Computed values

| compound | space group | theory | result |
|---|---|---|---|
| RbAgH$_{2}$Cl$_{4}$ | I222, no. 23 | r²SCAN+rVV10 | field gradient Vzz (Rb) 2.98 ×10²¹ V/m²; field gradient's asymmetry (Rb) 0.24; quadrupole coupling size (Rb) 9.60 MHz; highest NQR line (Rb) 4.85 MHz; field gradient Vzz (Ag) 7.99 ×10²¹ V/m²; field gradient's asymmetry (Ag) 0.49 |
| nickel hexafluorosilicate | P$\bar{3}$1c, no. 163 | r²SCAN+U | field gradient Vzz (F) 15.0 ×10²¹ V/m²; field gradient's asymmetry (F) 0.23 |